Computed values

* H-capped Si(110) with H bonded 1:1 to the top-layer Si atoms, surface Si atom (bonded to 3 Si, and to Mo of the adsorbate; level with the adsorbate-free surface's top heavy atom) beside the adsorbed product of the step Si-H* + MoO2Cl2 → Si-MoO2Cl* + HCl, coverage 0.80 per nm²: PBEsol ΔSCF on r2SCAN+rVV10 geometries (remark: its lab check passed, but had no case like this; the product may have lower forms) Si 2p3/2 XPS peak position on a binding-energy scale zeroed at the adsorbate-free surface's vacuum level and calibrated with one measured line 104.12 eV, Si 2p3/2 binding energy shift relative to the substrate peak 0.09 eV